| compound | symmetry | theory | remark | theoretical E_onset − E_g [eV] | direct absorption onset at α = 10 μm⁻¹ [eV] | coefficient of direct absorption for 589 nm light [per μm] | ideal PCE at 0.5 μm absorber thickness (direct transitions only) [%] |
|---|---|---|---|---|---|---|---|
| Rb₃TaPo₃Se | #160 | r2SCAN shifted to the HSE06 gap + spin-orbit coupling | - | 0.02 | 2.04 | 12 | 31.7 |
| Fe₂V₂O₇ | #12 | r2SCAN+U shifted to the HSE06 gap | - | 0.16 | 2.70 | 0.60 | 24.4 |
| Nd4FeOS6 | P63mc | r2SCAN shifted to the HSE06 gap | 4f levels left out | 0.10 | 2.74 | 0.00 | 6.5 |
| δ-Y₂S₃ | - | r2SCAN shifted to the HSE06 gap | - | 0.72 | 3.66 | 0.00 | 4.1 |
| Sn₄GeTe₅ | #79 | r2SCAN+rVV10 shifted to the HSE06 gap | - | 0.04 | 0.84 | 130 | 18.3 |
| Rb₂KSbSe₄ | #121 | r2SCAN+rVV10 shifted to the HSE06 gap | - | 0.35 | 3.07 | 0.00 | 6.0 |
| MgRh₂IrO₆ | #146 | r2SCAN shifted to the HSE06 gap | - | 0.04 | 1.81 | 27 | 26.2 |
| Ca₂PbMgTe₄ | #10 | r2SCAN+rVV10 shifted to the HSE06 gap | - | 0.64 | 3.05 | 0.00 | 5.9 |
| Ra₂PBr | #166 | r2SCAN+rVV10 shifted to the HSE06 gap | - | 0.02 | 2.65 | 3.8 | 23.4 |
| Ca2CuRuO6 | P21/c | r2SCAN shifted to the HSE06 gap | - | 0.35 | 1.50 | 44 | 22.4 |
| Cs₂Pr₂ThTe₆ | #12 | r2SCAN+rVV10 shifted to the HSE06 gap | 4f levels left out | 0.54 | 2.68 | 0.00 | 8.8 |
| Cr₄Se₃S₃ | #146 | r2SCAN shifted to the HSE06 gap | - | 0.00 | 1.47 | 22 | 32.7 |
| Rb₃Pb₂I₂Br₅ | #139 | r2SCAN shifted to the HSE06 gap + spin-orbit coupling | - | 0.00 | 2.76 | 2.5 | 29.7 |
| SrCaCuO3 | C2/m | r2SCAN shifted to the HSE06 gap | - | 0.35 | 3.53 | 0.00 | 1.1 |
| Y₇FeBr₁₂ | #2 | r2SCAN+rVV10 shifted to the HSE06 gap | - | 0.08 | 2.22 | 7.2 | 10.3 |
| SrCaSi | Pnma | r2SCAN shifted to the HSE06 gap | - | 0.04 | 1.70 | 50 | 26.5 |
| NbHTeS | #160 | r2SCAN+rVV10 shifted to the HSE06 gap | - | 0.85 | 2.57 | 0.00 | 7.5 |
| Cs₂AcPu₂O₇ | #1 | r2SCAN shifted to the HSE06 gap | - | 0.32 | 3.28 | 0.00 | 9.0 |
| Gd₆NiCl₁₀ | #2 | r2SCAN+rVV10 shifted to the HSE06 gap | - | 0.15 | 1.21 | 12 | 25.3 |
| BiAuSe₂ | #166 | r2SCAN+rVV10 shifted to the HSE06 gap | - | 0.75 | 2.43 | 2.9 | 12.3 |
| KPaAs2 | R-3m | r2SCAN+rVV10 shifted to the HSE06 gap | - | 0.09 | 2.15 | 3.8 | 21.1 |
| LuMnO₃ | #185 | r2SCAN+U shifted to the HSE06 gap | - | 0.01 | 3.96 | 0.00 | 9.5 |
| Zr₂Pt₂GaBi | #122 | r2SCAN shifted to the HSE06 gap | - | 0.36 | 1.85 | 21 | 22.2 |
| Ba2Ti3Ir4O18 | P21/c | r2SCAN shifted to the HSE06 gap | - | 0.03 | 1.65 | 40 | 31.2 |
| Mg3IO6 | R-3 | r2SCAN shifted to the HSE06 gap | - | 0.40 | 2.80 | 0.00 | 4.2 |
| Ba2Cd2O2TeSe | P3m1 | r2SCAN+rVV10 shifted to the HSE06 gap | - | 0.98 | 3.11 | 0.32 | 10.9 |
| CsP₁₅ | #2 | r2SCAN+rVV10 shifted to the HSE06 gap | - | 0.32 | 2.59 | 0.00 | 14.1 |
| CsYP2Se5S2 | C2 | r2SCAN+rVV10 shifted to the HSE06 gap | - | 0.31 | 3.07 | 0.00 | 9.5 |
| Fe₃O₄ | #63 | r2SCAN+U shifted to the HSE06 gap | - | 0.18 | 1.81 | 11 | 23.1 |
| Sn5TeSe4 | I4 | r2SCAN+rVV10 shifted to the HSE06 gap | - | 0.04 | 0.62 | 82 | 16.0 |
| KSrP | #62 | r2SCAN+rVV10 shifted to the HSE06 gap | - | 0.23 | 2.59 | 0.00 | 16.3 |
| CeMn₂GaO₆ | #146 | r2SCAN+U shifted to the HSE06 gap | - | 0.01 | 0.99 | 19 | 31.1 |